DFT results

| formula | symmetry | system | method | ΔE_f [eV atom⁻¹] |
|---|---|---|---|---|
| CaSn0.25Ru0.75O3 | Pnma | random alloy | r2SCAN | -2.2 |